Calculations on RePtB (P-6m2, no. 187) with DFT (r2SCAN) yield a theoretical density of 17.92 g/cm³, a signed distance to the hull of all other phases (positive above) of 65 meV/atom, a cohesion energy of 6.74 eV atom⁻¹ and a DOS at E_F of 0.56 per eV per atom.
Calculations on CsKCl2F2 (P4/mmm, no. 123) (spin-unpolarized) with DFT (r2SCAN) yield a theoretical density of 3.01 g/cm³ and a cohesion energy of 2.96 eV atom⁻¹.
Calculations on CsY(SO3)2 (Pa-3, no. 205) with DFT (r2SCAN) yield a theoretical density of 3.92 g/cm³, a signed distance to the hull of all other phases (positive above) of 104 meV/atom and a cohesion energy of 4.95 eV atom⁻¹.
With r²SCAN+rVV10, we obtain for LiGeBr3 (R3c, no. 161) a theoretical density of 3.84 g/cm³ and a cohesion energy of 3.04 eV atom⁻¹.